First-principles data

With r2SCAN, we obtain for BaZnF4 in I41/a a net magnetic moment μ of 0.00 μB/atom.
Calculations on 3R-molybdenum diselenide with HSE06, on the structure from r²SCAN+rVV10 yield an ε_∞ (HSE06) of 12.64. When MoSe2 (2H, P63/mmc) is measured, the electronic permittivity is 17.1 (in the basal plane, infrared reflectivity).